Calculated properties

## chlorinated monoclinic HfO2(-111) (2.3 terminal Cl nm⁻², 6.9 bridging Cl nm⁻²), recoil ejection of O from the surface, O atom 3.14 Å below the topmost atom, with 4 O-Hf bonds to the surface, 13.65 eV recoil along the outward surface normal, 1.31 nm² cell, 0 K, single trajectory
r2SCAN molecular dynamics results
potential energy change at 40.7 fs: 9.32 eV
potential energy change at 49.42 fs: 10.02 eV
potential energy change at 57.36 fs: 10.54 eV
potential energy change at 67.59 fs: 10.73 eV
potential energy change at 77.73 fs: 10.77 eV
potential energy change at 87.86 fs: 10.87 eV